First-principles data

| formula | space group | method | result |
|---|---|---|---|
| MnFe4B2P | I4/mcm, #140 | r²SCAN | electric field gradient V_zz at B -0.18 ×10²¹ V/m²; electric field gradient asymmetry η at the boron nucleus 0.59; magnitude of the B quadrupole coupling constant 0.172 MHz; highest pure quadrupole resonance frequency of boron 0.091 MHz; electric field gradient V_zz at P 1.62 ×10²¹ V/m²; electric field gradient asymmetry η at the phosphorus nucleus 0.00 |
| Ti2V2Co | I4/mmm | r²SCAN | electric field gradient V_zz at Ti -0.58 ×10²¹ V/m²; electric field gradient asymmetry η at the titanium nucleus 0.00; magnitude of the Ti quadrupole coupling constant 3.46 MHz; highest pure quadrupole resonance frequency of titanium 0.741 MHz; electric field gradient V_zz at V 3.27 ×10²¹ V/m²; electric field gradient asymmetry η at the vanadium nucleus 0.00 |
| KInCl4 | Pnna, #52 | r2SCAN+rVV10 | electric field gradient V_zz at K -0.32 ×10²¹ V/m²; electric field gradient asymmetry η at the potassium nucleus 0.80; magnitude of the K quadrupole coupling constant 0.472 MHz; highest pure quadrupole resonance frequency of potassium 0.259 MHz; electric field gradient V_zz at In -4.79 ×10²¹ V/m²; electric field gradient asymmetry η at the indium nucleus 0.01 |
| Ni2CoSbO6 | P1, #1 | r2SCAN+U | electric field gradient V_zz at Co 17.1 ×10²¹ V/m²; electric field gradient asymmetry η at the cobalt nucleus 0.03; magnitude of the Co quadrupole coupling constant 174 MHz; highest pure quadrupole resonance frequency of cobalt 37.2 MHz; electric field gradient V_zz at Sb 5.91 ×10²¹ V/m²; electric field gradient asymmetry η at the antimony nucleus 0.24 |
| TiTa8W2 | C2/m, #12 | r²SCAN | electric field gradient V_zz at Ti -0.39 ×10²¹ V/m²; electric field gradient asymmetry η at the titanium nucleus 0.70; magnitude of the Ti quadrupole coupling constant 2.30 MHz; highest pure quadrupole resonance frequency of titanium 0.468 MHz; electric field gradient V_zz at W -2.77 ×10²¹ V/m²; electric field gradient asymmetry η at the tungsten nucleus 0.04 |
| LiDyO2 | P21/c | r²SCAN | electric field gradient V_zz at Li 0.37 ×10²¹ V/m²; electric field gradient asymmetry η at the lithium nucleus 0.85; magnitude of the Li quadrupole coupling constant 0.358 MHz; highest pure quadrupole resonance frequency of lithium 0.199 MHz |
| NiRu2Ir3 | P2_1/m, #11 | r²SCAN | electric field gradient V_zz at Ni 1.78 ×10²¹ V/m²; electric field gradient asymmetry η at the nickel nucleus 0.49; magnitude of the Ni quadrupole coupling constant 6.97 MHz; highest pure quadrupole resonance frequency of nickel 3.62 MHz |
| Mg3Pd2Au3 | Pmmm, #47 | r²SCAN | electric field gradient V_zz at Pd -3.78 ×10²¹ V/m²; electric field gradient asymmetry η at the palladium nucleus 0.96; magnitude of the Pd quadrupole coupling constant 60.3 MHz; highest pure quadrupole resonance frequency of palladium 16.0 MHz |
| CsCeSnS4 | P21/m | r2SCAN+rVV10 | electric field gradient V_zz at Cs 4.84 ×10²¹ V/m²; electric field gradient asymmetry η at the cesium nucleus 0.39; magnitude of the Cs quadrupole coupling constant 0.402 MHz; highest pure quadrupole resonance frequency of cesium 0.085 MHz; electric field gradient V_zz at Sn -5.31 ×10²¹ V/m²; electric field gradient asymmetry η at the tin nucleus 0.82 |
| CsMn(PO4)2 | C2/m, #12 | r2SCAN+U | electric field gradient V_zz at Cs -5.18 ×10²¹ V/m²; electric field gradient asymmetry η at the cesium nucleus 0.81; magnitude of the Cs quadrupole coupling constant 0.429 MHz; highest pure quadrupole resonance frequency of cesium 0.086 MHz; electric field gradient V_zz at Mn 1.65 ×10²¹ V/m²; electric field gradient asymmetry η at the manganese nucleus 0.99 |
| YCoNi2Ga4 | R-3m, #166 | r²SCAN | electric field gradient V_zz at Ni 0.26 ×10²¹ V/m²; electric field gradient asymmetry η at the nickel nucleus 0.52; magnitude of the Ni quadrupole coupling constant 1.02 MHz; highest pure quadrupole resonance frequency of nickel 0.533 MHz |
| LuZn3GaO6 | R3m | r²SCAN | electric field gradient V_zz at Lu 17.8 ×10²¹ V/m²; electric field gradient asymmetry η at the lutetium nucleus 0.00; magnitude of the Lu quadrupole coupling constant 1502 MHz; highest pure quadrupole resonance frequency of lutetium 322 MHz; electric field gradient V_zz at Ga -6.38 ×10²¹ V/m²; electric field gradient asymmetry η at the gallium nucleus 0.00 |
| CsCePdS3 | P2_1/m, #11 | r2SCAN+rVV10 | electric field gradient V_zz at Cs -6.94 ×10²¹ V/m²; electric field gradient asymmetry η at the cesium nucleus 0.54; magnitude of the Cs quadrupole coupling constant 0.576 MHz; highest pure quadrupole resonance frequency of cesium 0.120 MHz |
| Cu2MgSiSe2S2 | C2, #5 | r²SCAN | electric field gradient V_zz at Cu -1.52 ×10²¹ V/m²; electric field gradient asymmetry η at the copper nucleus 0.54; magnitude of the Cu quadrupole coupling constant 8.09 MHz; highest pure quadrupole resonance frequency of copper 4.23 MHz; electric field gradient V_zz at Mg 1.25 ×10²¹ V/m²; electric field gradient asymmetry η at the magnesium nucleus 0.06 |
| ZnGa2S4 | P-42m, #111 | r²SCAN | electric field gradient V_zz at Zn -1.43 ×10²¹ V/m²; electric field gradient asymmetry η at the zinc nucleus 0.00; magnitude of the Zn quadrupole coupling constant 4.22 MHz; highest pure quadrupole resonance frequency of zinc 1.27 MHz; electric field gradient V_zz at Ga 0.48 ×10²¹ V/m²; electric field gradient asymmetry η at the gallium nucleus 0.27 |
| Ti6Ga2N | I4/mmm, #139 | r²SCAN | electric field gradient V_zz at Ga -0.36 ×10²¹ V/m²; electric field gradient asymmetry η at the gallium nucleus 0.00; magnitude of the Ga quadrupole coupling constant 1.50 MHz; highest pure quadrupole resonance frequency of gallium 0.748 MHz; electric field gradient V_zz at N -0.10 ×10²¹ V/m²; electric field gradient asymmetry η at the nitrogen nucleus 0.00 |